formula	symmetry	case	theory	strain energy Es [meV atom⁻¹]	average in-plane stress (tensile positive) [GPa]
Mg3ZnO4	Pm-3m	(001) in-plane biaxial strain of +2%, no out-of-plane cell relaxation	PBE	7.746	6.370
HfZrTiN3	Imm2	-0.75% biaxial strain in the (001) plane	PET-MAD-S 1.6 (machine-learned potential)	1.778	-3.416